NiCu2Zn5 (I4/mmm) was studied in r2SCAN+rVV10, where its E_f equals -0.14 eV atom⁻¹.
Within r2SCAN+rVV10, Tl4PbTe3 (I4cm) (spin polarization neglected) is found to have a ρ of 9.03 g/cm³ and a crystal binding energy relative to isolated atoms of 2.90 eV atom⁻¹. Experiment gives Tl4PbTe3 (tetragonal, I4/mcm) a density of 9.161 g/cm³ (calculated from measured lattice parameters, X-ray).
Within r2SCAN+rVV10, the (110) surface of CdIn2SnAs4 (I-42m) is found to have a surface energy per unit area of 0.69 J m-2.
Within DFT (r2SCAN), the Mn2FeGa3(001) surface (Cmce) is found to have a surface energy per unit area of 1.40 J m-2.